Computed values

substitutional Mg at the Ta site 4.2 Å below the Si-terminated TaSi₂(101̄2) surface was studied in rev-vdW-DF2, where its Mg height above the topmost atoms of the clean surface equals -4.10 Å, its displacement Δr of Mg from its nominal lattice site equals 0.06 Å, its shortest d(Mg–Si) equals 2.64 Å, its shortest d(Mg–Ta) equals 3.15 Å, its partial charge on Mg from Bader analysis equals 1.54 e and its Δr_max (host atoms) equals 0.14 Å.